{"formula": "Fe₄BiSb₁₂", "sg": "Im-3, cubic", "xc": "DFT (r2SCAN)", "highest spin moment in any atom-centred sphere [Bohr magnetons]": 1.90, "total energy of the lowest non-AM ordering minus that of the lowest AM ordering [meV per magnetic atom]": -17}